Compound & Space group & Case & Theory & V/N [Å3/atom] \\
\hline
ZnAlSbSe & R3m & - & WC & 26.6 \\
BaNiCu2 & R3m & -1% biaxial strain in the (0001) plane & MACE-MPA-0 (machine-learned potential) & 21.4 \\